Calculated properties

Compound  Symmetry  Functional  Result
Ta₂YCs₃O₈  P-3m1  r²SCAN  field gradient Vzz (Y) 0.48 ×10²¹ V/m²; field gradient's asymmetry (Y) 0.00; field gradient Vzz (Ta) 1.17 ×10²¹ V/m²; field gradient's asymmetry (Ta) 0.00; quadrupole coupling size (Ta) 89.6 MHz; highest NQR line (Ta) 19.2 MHz
C₅H₆AgNO₃  P2₁/c  r2SCAN+rVV10  energy of formation -0.44 eV/atom
Hf3IrCu2  P-3m1  r²SCAN  volume 17.0 Å³/atom
La2BiO5  P21/c  r²SCAN  electrons per atom (filled shells, Bi 6p) 1.3; band centre from the Fermi level (filled shells, Bi 6p) -4.48 eV; electrons per atom (filled shells, O 2p) 4.8; band centre from the Fermi level (filled shells, O 2p) -2.67 eV